DFT results

Q: What does LAK on r²SCAN geometries give for an In atom (bonded to 7 O at 2.14 to 2.43 Å) in amorphous InGaZnO4 (cooled at 3 K/ps) (defect-free, quenched sample 2) (remark: such values missed their lab check, which had only other elements; a learned potential made the glass; the sign means little, as η is near 1)?
A: The ¹¹⁵In NQCC (C_Q) is -145 MHz.